First-principles data

crystal & symmetry & case & method & remark & result \\
\hline
WO(OH)2Cl2···H2O precursor complex on the gas-phase protolysis pathway to WO(OH)3Cl + HCl & - & spin multiplicity 1 & ωB97X-D3(BJ) & - & ΔS(298 K, 1 bar) relative to separated reactants -136.2 J/(mol K); Hirshfeld charge of the first reactant fragment -0.18 e \\
bare monoclinic-phase HfO$_{2}$ (001) substrate & - & surface Hf atom (bonded to 6 O, and to N of the adsorbate; 1.1 Å below the adsorbate-free surface's top heavy atom) beside reacted SiMe3(NHSiMe3) (split into C3H10NSi (on Hf) and C3H9Si (on O)), at a coverage of 0.95/nm² & r²SCAN ΔSCF on r²SCAN+rVV10 geometries & its lab check passed, but had no case like this; the surface is metastable, as it has a lower form; its calibration, in a metal, may not carry over; other products may be lower; less sure for a transition metal in a compound & Hf 4f7/2 binding energy (referenced to the vacuum level of the adsorbate-free surface, calibrated to one measured line) 21.91 eV \\
the aqueous cleavage of the Si-O bond of Si(OSiH3)3-OH (a cluster model of SiO2) by water (helped by ethylenediamine) & - & 3 further explicit waters, etchant at 1 mol/L, associative path & ωB97M-V/C-PCM//B3LYP-D4 & this method missed its lab check & free energy of the fourth transition state (Si–O bond breaking with hydrogen transfer) with respect to the isolated reactants at 25 °C 40.1 kJ/mol; free energy of the product complex with respect to the isolated reactants at 25 °C 7.3 kJ/mol \\
OH-terminated amorphous SiO$_{2}$ (4.1 OH nm⁻²) & - & band of the skeletal bend at N bonded to two C and Hf (mixed with the skeletal bend at Hf bonded to N and three O; one mode per cell) at the reacting site after the step (O)2Hf(NEtMe)2* + H2O → (O)2Hf(NEtMe)(OH)* + HNEtMe (earlier: Hf(NEtMe)4 binds at O-H and loses NEtMe as HNEtMe, then the grafted group loses NEtMe as HNEtMe to another O-H), 1.5 nm² supercell & r²SCAN+rVV10 & such values missed their lab check in r2SCAN+rVV10; one small patch, and a learned potential made the glass; the product may have lower forms & wave number (harmonic) 445 cm^-1; harmonic wavenumber after deuteration (H → D) 398 cm^-1 \\
the gas-phase dissociative ionization e⁻ + MgCp2(NH3) → MgCp(NH3) + Cp⁺ + 2 e⁻ & - & - & r²SCAN-D4//ωB97X-D3(BJ) & not checked against measurements & thermochemical threshold at 0 K 11.43 eV \\
HfZrO$_{4}$ & Pc & Al–W defect pair (Al$_{\mathrm{Zr}}$–W$_{\mathrm{Hf}}$), polar orthorhombic phase, Hf and Zr in alternate (001) planes, charge -3, spin 1, about C1 symmetry, nucleus: O with 1 Hf at 2.03 Å, 1 Zr at 2.08 Å and 1 W at 2.10 Å, 2.1 Å from the atom with the most spin & r²SCAN on HSE06 geometries & - & N↑ − N↓ in the atom's Voronoi cell 0.074 electrons \\
Cu monomer on Al(111) with a quarter of the first-layer atoms replaced by Sn & - & - & transition-state theory on r²SCAN+rVV10 & not checked against measurements; the adatom is metastable, as it's lower once it enters or rearranges the surface; the added element's arrangement is assumed; the prefactor is assumed, and may be tenfold off & Γ$_{ex}$ per path for adatom exchange with a surface atom at 25 °C 770000 s⁻¹; Γ$_{ex}$ per path for adatom exchange with a surface atom at 100 °C 1.7e+07 s⁻¹; Γ$_{ex}$ per path for adatom exchange with a surface atom at 250 °C 5.8e+08 s⁻¹; Γ$_{ex}$ per path for adatom exchange with a surface atom at 400 °C 4.1e+09 s⁻¹ \\
baddeleyite (ZrO$_{2}$) & - & substitutional N impurity at the O site (N$_{\mathrm{O}}$), O site in a shell of 3 Zr, mean radius 2.09 Å, charge states +4 and +3 with net moments of 1 μB and 0 μB respectively, the +4 state being metastable & HSE06 & it has rearranged away from the named sites; one charge is never the lowest (negative U); the spin is unsure; such energies were too low in their lab check & vertical emission energy for radiative capture of an electron by the defect in charge state +4 2.51 eV; vertical photoionization energy for electron emission from charge state +3 5.15 eV \\
initially clean TiO$_{2}$-ended tetragonal SrTiO$_{3}$(001) slab in which 9.9 O nm⁻² have each been replaced by 2 F & - & reaction O(surface) + F2(g) → 2 F(surface) + 1/2 O2(g), surface unit cell of 1.21 nm² & HSE06//r²SCAN+rVV10 & not checked against measurements; a rebuilt layer, which a real surface needn't reach; the slab may be too thin & mean differential reaction energy over the range from zero to this coverage -5.27 eV \\
cubic (zinc blende) ZnO with 4.17 cation% substitutional Na and compensating O vacancies (2.08% of O sites) & - & zero stress, one Zn$_{46}$Na$_{2}$O$_{47}$ special quasirandom structure (SQS) & LDA & not checked against measurements & a 4.512 Å \\
a Si dangling bond (backed by two N and one O) with added O near the interface of Si4O5N2 on Si(001) & - & 4.1 Å into the amorphous Si4O5N2 from interface 1 & HISS & one site in one model; the site was built around H, so may be tight; a lower structure may be missing; the passivant also bonds to other atoms; its rebonding leaves an atom further out short of a bond; not checked against measurements & ΔE$_{pass}$ (molecular O$_{2}$ reference, E$_{F}$ at Si midgap, negative if exothermic) -4.00 eV; passivation reaction energy (negative if exothermic) from H$_{2}$O, releasing H$_{2}$, Fermi level at mid-gap of Si -1.24 eV \\
NH2 adsorbed on fluorinated α-Al2O3(1-102), with 8.2 terminal F and 8.2 bridging F per nm² & - & coverage 0.82 per nm², intact & r²SCAN+rVV10 & the surface is metastable, as it has a lower form; a bond of the surface opens & Bader charge on the adsorbate (net, positive for electron loss) 0.02 e; change in vacuum level on adsorption -1.93 eV; size of the Hirshfeld-partitioned spin moment on the adsorbed species 0.87 μ_B \\
bare ZnO(10$\bar{1}$0) in the wurtzite structure & - & ordered monolayer of the thiol C2H6S (R-SH → RS* + H*, R = ethyl, H* on a surface anion), 3-molecule cell, 4.47 molecules/nm² & optB88-vdW on rev-vdW-DF2 geometries & not checked against measurements & energy change per molecule on reaction of the gas with the uncoated surface (negative if energy is released) -2.01 eV \\
amorphous ternary oxide containing indium and gallium in a mole ratio of 3 to 1 & - & O atom (bonded to 3 In and 1 Ga at 1.92 to 2.49 Å), defect-free, melt-quenched sample 8 & HSE06 on r²SCAN geometries & such values missed their lab check; a learned potential made the glass & ¹⁷O quadrupole coupling C_Q (eQV_zz/h) 2.89 MHz \\
InSb (F-43m) at a substitutional Al doping level of 4.5×10²⁰ cm⁻³ (In-site dopant fraction x = 3.12%) & - & neutral impurity under periodic boundary conditions, site-symmetry group -43m, cell constrained to the undoped r2SCAN+rVV10 lattice & r2SCAN & not checked against measurements & average bond length around Al 2.698 Å; displacement Δr of Al relative to the host lattice site 0.00 Å; average distance from the original host atom to its nearest neighbors before substitution 2.824 Å \\
MnCl2(10-14) & - & reaction Mn* + 2 Cl* + 2 N2H4(g) → Mn vacancy + MnCl2(N2H4)2(g) at a top Mn atom (originally bonded to 5 Cl), 1.58 nm² cell & RPBE//r²SCAN+rVV10 & not checked against measurements & overall reaction energy per atom removed -0.41 eV \\